compound; symmetry; method; result
C₆H₁₆Br₂GeP₂; #15; r2SCAN+rVV10; electron effective mass 1.20 m_e
Mg4Ag5In; P4/mmm; r2SCAN; "mean Bader basin volume (Mg) 6.3 Å³; mean Bader basin volume (Ag) 27.7 Å³; mean Bader basin volume (In) 20.7 Å³"